Computed values

tetragonal MgZnSe2 (P-4m2, tetragonal), tantalum dopant on a zinc site, ordered alloy, at the chemical-potential limit that minimizes the defect formation energy, μ_Ta = -0.11 eV and μ_Zn = -0.21 eV referenced to the elements by r²SCAN+rVV10 with HSE06 band edges (remark: not checked against measurements) → defect formation energy at the valence band maximum (q = +2) -0.54 eV, defect formation energy at the valence band maximum (q = +1) 0.70 eV, defect formation energy at the valence band maximum (q = 0) 3.45 eV, defect formation energy at the valence band maximum (q = -1) 6.30 eV, midgap formation energy 2.17 eV
cubic Ga3AlP4 (P-43m, cubic), cobalt dopant on a gallium site, ordered alloy, at the chemical-potential limit that minimizes the defect formation energy, μ_Co = -0.53 eV and μ_Ga = -0.54 eV referenced to the elements by r²SCAN with HSE06 band edges (remark: not checked against measurements) → defect formation energy at the valence band maximum (q = +1) 1.57 eV, defect formation energy at the valence band maximum (q = 0) 1.80 eV, defect formation energy at the valence band maximum (q = -1) 2.39 eV, defect formation energy at the valence band maximum (q = -2) 4.54 eV, midgap formation energy 1.25 eV
rutile GeO2 (P42/mnm), Ni on Ge's site, in the growth that favours it most, with chemical potentials relative to the elements of -1.5 eV for Ni and -3.25 eV for Ge by r²SCAN with HSE06 band edges (remark: not checked against measurements) → defect formation energy at the valence band maximum (q = 0) 1.47 eV, defect formation energy at the valence band maximum (q = -1) 3.37 eV, defect formation energy at the valence band maximum (q = -2) 6.16 eV, midgap formation energy 1.47 eV
tetragonal Al2SbAs (P-4m2, tetragonal), silver dopant on an aluminum site, ordered alloy, at the chemical-potential limit that minimizes the defect formation energy, μ_Ag = 0 eV and μ_Al = -0.48 eV referenced to the elements by r²SCAN+rVV10 with HSE06 band edges (remark: not checked against measurements) → defect formation energy at the valence band maximum (q = -1) 2.36 eV, defect formation energy at the valence band maximum (q = -2) 3.45 eV, midgap formation energy 1.70 eV
cubic InAl3P4 (P-43m, cubic), carbon dopant on an aluminum site, ordered alloy, at the chemical-potential limit that minimizes the defect formation energy, μ_C = 0 eV and μ_Al = -1.49 eV referenced to the elements by r²SCAN with HSE06 band edges (remark: an unsure finite-size correction; not checked against measurements) → defect formation energy at the valence band maximum (q = -3) 11.60 eV
luzonite Ga3AlAs4 (P-43m), Li on Ga's site, an ordered alloy, in the growth that favours it most, with chemical potentials relative to the elements of -1.15 eV for Li and -0.89 eV for Ga by r²SCAN with HSE06 band edges (remark: not checked against measurements) → defect formation energy at the valence band maximum (q = +4) 2.61 eV, defect formation energy at the valence band maximum (q = 0) 2.23 eV, defect formation energy at the valence band maximum (q = -1) 2.27 eV, defect formation energy at the valence band maximum (q = -2) 2.63 eV, midgap formation energy 0.96 eV
fluorite cerium(IV) oxide, strontium dopant on a cerium site, under the most favourable growth conditions for the dopant, Δμ_Sr = -4.96 eV and Δμ_Ce = -8.97 eV relative to the elemental phases by r²SCAN with HSE06 band edges (remark: not checked against measurements) → defect formation energy at the valence band maximum (q = +2) 1.29 eV, defect formation energy at the valence band maximum (q = 0) 2.80 eV, defect formation energy at the valence band maximum (q = -2) 4.76 eV, midgap formation energy 1.13 eV
galena (lead sulphide) (Fm-3m, cubic), interstitial fluorine atom, under the most favourable growth conditions for the dopant, Δμ_F = -3.22 eV relative to the elemental phase by r²SCAN+rVV10 with HSE06 band edges (remark: a lower state may be missing; not checked against measurements) → defect formation energy at the valence band maximum (q = +1) 1.68 eV, defect formation energy at the valence band maximum (q = -1) 0.91 eV, midgap formation energy 0.51 eV
monoclinic BiSbTe3 (P2/m, monoclinic), iridium dopant on an antimony site, ordered alloy, at the chemical-potential limit that minimizes the defect formation energy, μ_Ir = -1.13 eV and μ_Sb = -0.33 eV referenced to the elements by r²SCAN+rVV10 with HSE06 band edges (remark: an unsure finite-size correction; not checked against measurements) → defect formation energy at the valence band maximum (q = 0) 1.23 eV, midgap formation energy 1.23 eV
2H-MoSe2 (P63/mmc), Rh on Mo's site, in the growth that favours it most, with chemical potentials relative to the elements of -0.5 eV for Rh and -1.19 eV for Mo by r²SCAN+rVV10 with HSE06 band edges (remark: not checked against measurements) → defect formation energy at the valence band maximum (q = +1) 1.81 eV, defect formation energy at the valence band maximum (q = 0) 2.32 eV, defect formation energy at the valence band maximum (q = -1) 3.32 eV, midgap formation energy 2.32 eV
cubic InAl3As4 (P-43m, cubic), interstitial ruthenium atom, ordered alloy, at the chemical-potential limit that minimizes the defect formation energy, μ_Ru = -0.6 eV referenced to the element by r²SCAN with HSE06 band edges (remark: a lower state may be missing; not checked against measurements) → defect formation energy at the valence band maximum (q = +2) 1.62 eV, defect formation energy at the valence band maximum (q = +1) 2.14 eV, defect formation energy at the valence band maximum (q = 0) 3.03 eV, defect formation energy at the valence band maximum (q = -1) 5.20 eV, defect formation energy at the valence band maximum (q = -2) 6.97 eV, midgap formation energy 3.03 eV